compound; space group; theory; remark; formation energy [eV/atom]
BaBiSe3; Imma, no. 74; BLYP; doubtful: it includes the strain energy of another functional's geometry; -0.84
NaAlSe2; I4/mcm, no. 140; WC; -; -1.08
Hf3MoC4; Cmmm; HSE06; -; -0.75
Na2CdSiS2Se2; Fmm2, no. 42; HSE06; -; -0.92
SrCaTiPtO6; I-4, no. 82; LAK; doubtful: it includes the strain energy of another functional's geometry; -2.63
HgIn2Se4 (mercury indium selenide); P-42m, no. 111; AM05; -; -0.45
ordered Au3Ta0.5Nb0.5S4; P-4m2, no. 115; AM05; -; -0.33
LaMo2Ge2C; P4/mmm; vdW-DF3-opt2; -; -0.46
ordered Hf0.5Zr0.5SnS4; C2/m, no. 12; r2SCAN; -; -1.11
MoNiGe; Imma, no. 74; LDA; doubtful: it includes the strain energy of another functional's geometry; -0.16
Ag6Au2TeSe3; R3; r²SCAN+D4; doubtful: it includes the strain energy of another functional's geometry; -0.09
SrMgZn2HF7; Amm2; PBEsol; -; -2.59
Ta2TiMoP4; P3m1, no. 156; PET-MAD-S 1.6 (machine-learned potential); -; -0.99
BaPb2MgO; P4/mmm, no. 123; MACE-MPA-0 (machine-learned potential); -; -0.66
CsNaCdS2; P3m1; r2SCAN; -; -1.13
La2AlSi2; Immm; PBEsol; -; -0.68
Zr2ZnC; R-3m; PET-MAD-S 1.6 (machine-learned potential); -; -0.65
Cu2SnSTe2; Cmc2_1, no. 36; MACE-MPA-0 (machine-learned potential); -; -0.20
ordered In0.5Al0.25Ga0.25S0.5Se0.5; Pm, no. 6; r²SCAN+D3(BJ); -; -0.75
Mo2CuAl9; P312, no. 149; vdW-DF-C09; doubtful: it includes the strain energy of another functional's geometry; -0.15
ZrTiVS6; Cm, no. 8; r²SCAN+D3(BJ); -; -1.47
NaBaAs; P63/mmc; r2SCAN; -; -0.95
CdAlSbTe; R3m, no. 160; PBEsol; -; -0.24
Pd5Li; Cmmm, no. 65; PBEsol; -; -0.15